Q: What does DFT-PBEsol give for MgIn2GeO6 (R3)?
A: The V/N is 11.1 Å^3/atom.